* aluminum nitride (AlN), substitutional cadmium impurity at the aluminum site, charge 0, spin 1/2, about C3v symmetry, nucleus: N with 4 Al at 1.91 to 1.92 Å, 5.22 Å from the atom with the most spin: r2SCAN on HSE06 geometries ¹⁴N nuclear quadrupole coupling constant 0.19 MHz, atomic spin population (Voronoi partitioning) 0.016 electrons